[B3LYP-D4/C-PCM] second intermediate in the aqueous cleavage of the B-N bond of B(NH2)2-NHB(NH2)2 (a cluster model of boron nitride) by HF with H3O⁺, 3 further explicit waters, etchant at 1 mol/L, its parts already together, associative path; at this point: adduct: length of the B–N bond to the leaving group = 1.483 Å, boron–fluorine distance in the new bond = 1.420 Å, entering group–reaction centre–leaving group bond angle = 114 °
[B3LYP-D4/C-PCM] first intermediate in the aqueous cleavage of the B-N bond of B(NH2)2-NHB(NH2)2 (a cluster model of boron nitride) by OH⁻, 3 further explicit waters, etchant at 1 mol/L, associative path; at this point: adduct: length of the B–N bond to the leaving group = 1.530 Å, boron–oxygen distance in the new bond = 1.515 Å, entering group–reaction centre–leaving group bond angle = 107 °